Computed values

Within BLYP, IrNbPb2O6 (Fm-3m) is found to have a cell volume per atom of 13.8 A^3/atom.